Calculated properties

| Compound | System | Functional | Remark | Intrinsic-atomic-orbital (IAO) charge of O (ground state) [e] |
|---|---|---|---|---|
| SiO2/Si(110) stack | O atom (bonded to 2 Si at 1.64 to 1.67 Å with an angle of 120°; 1.5 Å from the defect's centre; 0.2 Å into the Si from the interface) at a Si vacancy (charge -1; spin moment 1 μB; 1.0 Å into the Si from the interface) in a stack | HSE06 | one small model of the interface | -0.90 |
| HfO2/SiO2 on Si(001) (model 2) | O atom (bonded to 1 Si at 1.60 Å and 1 Hf at 1.94 Å with an angle of 104°; 0.5 Å into the amorphous SiO2 from the SiO2/HfO2 interface nearest the channel's upper face) in a stack | HSE06 | one small model of the interface | -0.82 |